DFT results

Crystal; Space group; Case; lab value; Method; Remark; Result
chalcopyrite-type LiPN2; -; -; -; PBE; -; "shear modulus G 99 GPa; modulus of elasticity in tension 239 GPa"
Co2IrPd2; P6_3/mmc, hexagonal; double counting: fixed, kelvin: 600; -; PBEsol+DMFT at 600 K with a fixed double counting; -; percentage of magnetic-ion-derived states at the poorer edge of the DMFT gap E_g, reported as 0 if E_g is zero or set by a wide band 0.0 %
RbGeSb; P6_3mc, hexagonal; no spin; -; r2SCAN+rVV10; -; average volume per atom 33.5 Å³ per atom
Sc5Ni4Sb5; I-4, tetragonal; -; -; PBE; -; magnetization M 0.00 μ_B/atom
Ni3O4; Fd-3m, cubic; -; -; r²SCAN; -; "largest site-resolved magnetic moment 1.70 μB; saturation magnetic polarisation J_s 0.00 T; absolute spin polarisation at the Fermi level 100 %; min(E_non-FM) − E_FM -279 meV per magnetic atom"
Ca4P2Te; R-3m, rhombohedral; -; -; r2SCAN+rVV10; -; average volume per atom 28.1 Å³ per atom
SnBr2; C2/c, monoclinic; -; SnBr2 (Pnma): density 4.923 g/cm³, cohesive energy 193 kcal/mol (298 K); r²SCAN; -; "calculated density 3.65 g/cm³; cohesive energy 2.78 eV per atom"
Cr2BF9; P4_132, cubic; -; -; r2SCAN+U+rVV10; -; average volume per atom 12.4 Å³ per atom
Cd2P2O7; C2/m, monoclinic; -; Cd2P2O7 (P-1): density 4.886 g/cm³ (X-ray cell); r²SCAN; -; "calculated density 4.82 g/cm³; energy relative to competing phases -37 meV/atom; cohesive energy 4.74 eV per atom"
CoZnGe; Fddd, orthorhombic; -; -; r²SCAN; -; "shear modulus G 56 GPa; modulus of elasticity in tension 146 GPa"
LaEu2P2; P-3m1, trigonal; -; -; r²SCAN; -; magnetization M 3.00 μ_B/atom
Na2Cu2ZrS4; C2/m, monoclinic; -; -; r²SCAN; -; formation energy -1.23 eV per atom
Hf3Nb2Si3; P6_3/mcm, hexagonal; -; -; PBE; -; formation energy -0.77 eV per atom
Co4Cr16O39; Pmm2, orthorhombic; -; -; r2SCAN+U; the magnetic order is undecided; "largest site-resolved magnetic moment 1.98 μB; saturation magnetic polarisation J_s 0.58 T; absolute spin polarisation at the Fermi level 100 %; min(E_non-FM) − E_FM -11 meV per magnetic atom"
KNiCrF6; F-43m; element: Ni; -; r2SCAN+U+V (U and V by linear response); -; largest atomic magnetic moment from r²SCAN+U+V 2.45 μB
Ti2VMo; F-43m, cubic; -; -; PBE; -; average volume per atom 15.6 Å³ per atom
Cs2YCuSb2; P-4m2; -; -; HSE06; -; calculated direct band gap 1.66 eV
VOF; Cm, monoclinic; -; -; r2SCAN+rVV10; -; formation energy -3.00 eV per atom
BaAg2SiO4; I-42m, tetragonal; -; -; HSE06; -; calculated band gap 2.07 eV
SrTi2O4; Cmcm, orthorhombic; -; -; r²SCAN; -; "largest site-resolved magnetic moment 0.17 μB; saturation magnetic polarisation J_s 0.00 T; min(E_non-FM) − E_FM -14 meV per magnetic atom"
In2AlI7; P1, triclinic; -; -; PBEsol; -; formation energy -0.52 eV per atom
KBOS; Cc, monoclinic; -; -; r2SCAN+rVV10; -; "shear modulus G 13.4 GPa; modulus of elasticity in tension 35 GPa"
La2O2(SeO3); Cmc21; -; -; r²SCAN; -; "calculated density 5.62 g/cm³; cohesive energy 5.82 eV per atom"
LiRu3Si2; I4/mmm, tetragonal; element: Si; -; r²SCAN; -; average screening-induced shift of the silicon 2p3/2 level -0.09 eV
HfMnAs; P4/nmm, tetragonal; -; -; r²SCAN; -; "calculated density 10.80 g/cm³; energy relative to competing phases 34 meV/atom; cohesive energy 4.89 eV per atom; Fermi-level density of states 0.48 per eV per atom"
LaAuSn; F-43m, cubic; -; -; PBE; -; magnetization M 0.00 μ_B/atom
LaYBeO4; P21/c; -; -; HSE06; -; calculated direct band gap 5.40 eV
Ni2ZnB; Amm2, orthorhombic; -; -; r²SCAN; -; magnetization M 0.00 μ_B/atom
TlMo3O8; P-3m1, trigonal; -; -; r²SCAN; -; calculated direct band gap 1.13 eV
K2AgVCl6; C2/m; -; -; r2SCAN+rVV10; the magnetic order is undecided; "largest site-resolved magnetic moment 1.74 μB; saturation magnetic polarisation J_s 0.09 T; min(E_non-FM) − E_FM 0.0 meV per magnetic atom"
MnWMoO7; R3, rhombohedral; -; -; r2SCAN+U; -; magnetization M 0.00 μ_B/atom
Cs3RbNi2O6; Pm; -; -; r2SCAN+U; -; magnetization M 0.00 μ_B/atom